DFT results

r2SCAN+rVV10 gives TiI4 adsorbed on bare Ir(111) (coverage 0.98 per nm², intact) (remark: partly dissociated, with a bond stretched by over 18%; at best metastable, as a reacted form is lower in r2SCAN+rVV10) a d_min(Ti_ads-Ir_surf) of 2.30 angstrom, a d_min(I_ads-Ir_surf) of 2.72 angstrom and a maximum adsorption-induced I–Ti bond length change of 0.662 angstrom.